Simulation summary

| Crystal | Symmetry | Functional | Result |
|---|---|---|---|
| Cd$_{3}$Te$_{2}$Se | Imm2 | r2SCAN+rVV10 | density 5.73 g cm⁻³; decomposition energy (negative if stable) 8 meV/atom; atomisation energy per atom 2.53 eV per atom |
| Ti$_{6}$PdIn | Pm$\bar{3}$ | r²SCAN | density 6.20 g cm⁻³; decomposition energy (negative if stable) 26 meV/atom; atomisation energy per atom 4.56 eV per atom; total density of states (TDOS) at E$_{F}$ 1.05 per eV per atom |
| Mg3Ag2 | I4/mmm | r²SCAN | density 5.12 g cm⁻³; decomposition energy (negative if stable) 6 meV/atom; atomisation energy per atom 2.35 eV per atom; total density of states (TDOS) at E$_{F}$ 0.26 per eV per atom |
| YNi$_{4}$Cu$_{8}$ | I4/mmm | r²SCAN | density 8.54 g cm⁻³; decomposition energy (negative if stable) 35 meV/atom; atomisation energy per atom 4.23 eV per atom; total density of states (TDOS) at E$_{F}$ 0.48 per eV per atom |